Computed values

Task: estimate the GGA-PBEsol result for CdNaO₂ (P4/mmm).
Answer: near-Fermi-level density of states (DOS, window half-width ≈ 0.2 eV) 1.007 states/eV per atom, mean carrier speed at the Fermi energy 1.916 10⁵ m/s, shear modulus (VRH average) 42.64 GPa, Hill-averaged Young's modulus 112.2 GPa, c11 148.8 GPa and c12 103.9 GPa

Q: What does r²SCAN give for V₂SnPbH₂ (Pmm2)?
A: The near-Fermi-level density of states (DOS, window half-width ≈ 0.2 eV) is 0.525 states/eV per atom, the spin polarization near the Fermi level is 50.05 % and the maximum spin magnetic moment on a single atom is 1.798 μB.

Task: estimate the GGA-PBEsol result for SiGe (P63/mmc).
Answer: near-Fermi-level density of states (DOS, window half-width ≈ 0.2 eV) 0.373 states/eV per atom and mean carrier speed at the Fermi energy 11.10 10⁵ m/s

Task: estimate the GGA-PBE result for Al₂Cu (P-3m1).
Answer: near-Fermi-level density of states (DOS, window half-width ≈ 0.2 eV) 0.244 states/eV per atom and mean carrier speed at the Fermi energy 10.07 10⁵ m/s

Task: estimate the vdW-DF-cx result for Zr₂InC MAX phase ((0001) in-plane biaxial strain of -3%).
Answer: near-Fermi-level density of states (DOS, window half-width ≈ 0.2 eV) 0.316 states/eV per atom

Q: What does GGA-PBE give for BaTi₂HfO₆ (P4/mmm) (in the unit cell of SrTi₂HfO₆)?
A: The near-Fermi-level density of states (DOS, window half-width ≈ 0.2 eV) is 0.472 states/eV per atom.

Task: estimate the optB88-vdW result for CuSb₂GaTe₅ (P3m1) ((0001) in-plane biaxial strain of +1.2%).
Answer: near-Fermi-level density of states (DOS, window half-width ≈ 0.2 eV) 0.308 states/eV per atom

Task: estimate the RPBE result for W₂PdNi (Pmmm).
Answer: near-Fermi-level density of states (DOS, window half-width ≈ 0.2 eV) 0.973 states/eV per atom and mean carrier speed at the Fermi energy 3.340 10⁵ m/s